Simulation summary

Formula; Space group; Method; Result
tetragonal WNbB₂ (110); I4₁md; r²SCAN; workfunction 4.4 eV
trigonal Ni₃TiSb₄; P3̄m1; r2SCAN+rVV10; formation energy -0.3 eV per atom
monoclinic TeSe₂; C2; r2SCAN+rVV10; formation energy 0.0 eV per atom
rhombohedral Ni₅H₄; R3̄m; r²SCAN; atomic volume 7 Å^3/atom